Relaxed structures from a DFT study of these cases:
- interstitial P in WC (P-6m2)
- a neutral C vacancy in WC (P-6m2)
- P trapped at a vacancy of C in WC (P-6m2)
- a neutral W vacancy in WC (P-6m2)
- P trapped at a vacancy of W in WC (P-6m2)
- P migration by the interstitial mechanism in WC (P-6m2); at rest P takes a site of C and pushes that atom out

They can include metastable forms, forms that only their symmetry keeps from distorting, and reference structures, such as a clean host or a free molecule. Many lattices were held, and may come from another functional. Learned potentials proposed many of the starting structures, and made any amorphous part.

A supercell (64 C, 1 P and 63 W atoms), relaxed in r2SCAN:
128
Lattice="0 0 11.3592 11.6671 0 0 -5.8336 10.104 0" pbc="T T T"
W 2.961 0.007 0
W -1.441 2.525 -0.001
W 1.443 2.499 0
W 4.381 2.528 -0.001
W 7.286 2.528 -0.001
W -2.913 5.043 0
W 2.92 5.049 -0.001
W 5.833 5.044 0
W 0 5.051 0
W 7.307 7.534 0
W -1.452 7.573 0
W 1.459 7.577 -0.001
W 4.39 7.603 0
P -5.396 9.85 -0.001
W 0.008 10.103 0
W 2.925 10.088 0
C 2.921 1.686 1.412
C 5.834 1.686 1.422
C 8.75 1.683 1.404
C -1.463 4.209 1.414
C 1.459 4.204 1.409
C 4.375 4.209 1.421
C 7.29 4.207 1.422
C -2.911 6.727 1.419
C -0.001 6.736 1.417
C 2.922 6.737 1.409
C 5.833 6.729 1.412
C -1.449 9.26 1.419
C 1.456 9.265 1.414
C -0.006 1.767 1.495
C 4.3 9.224 1.495
C -4.36 9.252 1.45
W 5.833 0 2.842
W 11.651 0.008 2.821
W -1.463 2.533 2.84
W 1.451 2.532 2.837
W 4.375 2.526 2.84
W 7.287 2.528 2.841
W 0 5.055 2.839
W 2.916 5.051 2.839
W 5.832 5.051 2.84
W 8.749 5.05 2.842
W -4.372 7.572 2.839
W -1.458 7.576 2.841
W 1.455 7.575 2.839
W 4.365 7.58 2.837
W -2.911 10.103 2.839
W 2.907 10.102 2.84
C -0.006 1.682 4.258
C 2.915 1.679 4.263
C 5.83 1.685 4.259
C 8.744 1.687 4.27
C -1.459 4.212 4.26
C 1.457 4.209 4.261
C 4.374 4.21 4.258
C 7.288 4.21 4.259
C -2.918 6.736 4.259
C -0.001 6.735 4.258
C 2.915 6.736 4.261
C 5.836 6.738 4.263
C -4.383 9.265 4.25
C -1.46 9.261 4.259
C 1.456 9.26 4.26
C 4.372 9.266 4.258
W 2.913 -0.001 5.679
W 8.745 0.003 5.679
W 11.659 0.004 5.679
W 1.458 2.522 5.679
W 4.372 2.525 5.679
W 7.289 2.527 5.679
W 10.203 2.527 5.679
W -2.917 5.054 5.679
W -0.001 5.052 5.679
W 2.916 5.051 5.679
W 5.832 5.054 5.679
W -1.459 7.577 5.679
W 1.457 7.577 5.679
W 4.377 7.579 5.679
W 7.29 7.58 5.679
W -0.003 10.101 5.679
C -0.006 1.682 7.1
C 2.915 1.679 7.095
C 5.83 1.685 7.099
C 8.744 1.687 7.088
C -1.459 4.212 7.098
C 1.457 4.209 7.097
C 4.374 4.21 7.101
C 7.288 4.21 7.099
C -2.918 6.736 7.099
C -0.001 6.735 7.101
C 2.915 6.736 7.097
C 5.836 6.738 7.095
C -4.383 9.265 7.108
C -1.46 9.261 7.099
C 1.456 9.26 7.098
C 4.372 9.266 7.1
W 5.833 0 8.517
W 11.651 0.008 8.537
W -1.463 2.533 8.518
W 1.451 2.532 8.521
W 4.375 2.526 8.518
W 7.287 2.528 8.517
W 0 5.055 8.52
W 2.916 5.051 8.519
W 5.832 5.051 8.518
W 8.749 5.05 8.517
W -4.372 7.572 8.519
W -1.458 7.576 8.517
W 1.455 7.575 8.52
W 4.365 7.58 8.521
W -2.911 10.103 8.519
W 2.907 10.102 8.518
C 2.921 1.686 9.946
C 5.834 1.686 9.937
C -0.006 1.767 9.863
C -1.463 4.209 9.944
C 1.459 4.204 9.949
C 4.375 4.209 9.937
C 7.29 4.207 9.937
C -2.911 6.727 9.94
C -0.001 6.736 9.941
C 2.922 6.737 9.949
C 5.833 6.729 9.946
C 4.3 9.224 9.863
C -4.36 9.252 9.908
C -1.449 9.26 9.94
C 1.456 9.265 9.944
C 8.75 1.683 9.954

A supercell (64 C, 1 P and 63 W atoms), relaxed in r2SCAN:
128
Lattice="0 0 11.3592 11.6671 0 0 -5.8336 10.104 0" pbc="T T T"
P 5.836 10.096 0.531
C 2.913 1.679 1.407
C 5.833 1.684 1.417
C 8.753 1.68 1.407
C -1.459 4.198 1.408
C 1.458 4.198 1.409
C 4.377 4.206 1.417
C 7.289 4.206 1.417
C -2.925 6.738 1.409
C 0 6.733 1.415
C 2.925 6.738 1.409
C 5.833 6.737 1.407
C -1.467 9.264 1.409
C 1.466 9.264 1.409
C 0 1.671 1.466
C -4.384 9.264 1.467
C 4.383 9.264 1.467
W 1.459 2.522 2.842
W 4.375 2.524 2.836
W 7.291 2.524 2.836
W 10.207 2.522 2.84
W 0 5.048 2.834
W 2.916 5.05 2.835
W 5.833 5.049 2.836
W 8.75 5.05 2.835
W -1.459 7.576 2.834
W 1.459 7.576 2.834
W 4.376 7.575 2.842
W 7.29 7.574 2.842
W -2.917 10.103 2.841
W -0.001 10.101 2.835
W 2.916 10.103 2.841
W 5.833 10.101 2.935
C -0.001 1.689 4.279
C 2.918 1.682 4.258
C 5.833 1.682 4.253
C 8.748 1.683 4.257
C -1.46 4.207 4.255
C 1.459 4.207 4.255
C 4.375 4.207 4.252
C 7.291 4.207 4.253
C -2.918 6.733 4.255
C 0 6.733 4.252
C 2.917 6.733 4.255
C 5.833 6.732 4.258
C -4.368 9.255 4.28
C -1.459 9.26 4.255
C 1.458 9.261 4.255
C 4.367 9.255 4.279
W 2.919 -0.001 5.684
W 8.746 -0.001 5.683
W 1.461 2.525 5.684
W 4.375 2.523 5.676
W 7.291 2.523 5.676
W 10.205 2.526 5.683
W 2.915 5.05 5.676
W 5.833 5.049 5.676
W -2.916 5.05 5.676
W 0 5.051 5.675
W -1.457 7.574 5.676
W 1.457 7.574 5.675
W 4.375 7.572 5.684
W 7.292 7.572 5.684
W -0.001 10.1 5.676
W 5.833 10.102 5.713
C -0.001 1.687 7.104
C 2.917 1.682 7.087
C 5.832 1.684 7.096
C 8.747 1.683 7.087
C -1.458 4.212 7.094
C 1.456 4.212 7.094
C 4.376 4.207 7.097
C 7.289 4.207 7.096
C -2.913 6.733 7.095
C -0.001 6.734 7.095
C 2.912 6.733 7.094
C 5.833 6.733 7.087
C -4.372 9.257 7.106
C -1.456 9.256 7.095
C 1.455 9.256 7.094
C 4.37 9.258 7.105
W -1.455 2.533 8.517
W 1.454 2.532 8.516
W 4.377 2.525 8.514
W 7.288 2.525 8.515
W 2.916 5.05 8.515
W 5.833 5.047 8.515
W -2.917 5.05 8.515
W -0.001 5.057 8.517
W -4.367 7.574 8.518
W -1.452 7.572 8.517
W 1.452 7.572 8.517
W 4.366 7.575 8.517
W -2.912 10.095 8.518
W -0.001 10.101 8.515
W 2.91 10.094 8.517
W 5.832 10.103 8.55
C -0.001 1.748 9.851
C 2.917 1.682 9.945
C 5.833 1.683 9.934
C 8.749 1.682 9.943
C -1.462 4.211 9.94
C 1.46 4.212 9.94
C 4.377 4.206 9.934
C 7.29 4.207 9.934
C -2.916 6.73 9.941
C 0 6.733 9.941
C 2.914 6.73 9.94
C 5.833 6.733 9.945
C -4.317 9.226 9.853
C 4.318 9.227 9.851
C -1.454 9.26 9.941
C 1.453 9.26 9.94
W 1.449 2.507 11.343
W 10.217 2.507 11.343
W 4.384 7.591 11.343
W 7.282 7.591 11.344
W -2.935 10.101 11.344
W 2.935 10.102 11.343
W 4.377 2.526 11.356
W 7.288 2.526 11.356
W 0 5.049 11.356
W 2.916 5.05 11.355
W 5.832 5.047 11.356
W 8.749 5.05 11.355
W -1.457 7.574 11.356
W 1.458 7.575 11.356
W -0.001 10.102 11.355
